DFT results

tungsten pentafluoride [C2/c], (001) plane strained biaxially by -1.2%
functional: r2SCAN+rVV10
near-Fermi-level density of states (DOS, window half-width ≈ 0.4 eV): 0.549 states/eV per atom
ΔE vs. the undeformed cell: 0.553 meV atom⁻¹
mean in-plane stress σ∥ (positive = tensile): -0.615 GPa